Simulation summary

monoclinic AlAsGa$_{3}$NP$_{2}$ in Pm by rMS-RPBEl => mixing enthalpy with respect to Pm Ga$_{3}$AlP$_{3}$As and Pm Ga$_{3}$AlN$_{3}$As 105.5 meV/atom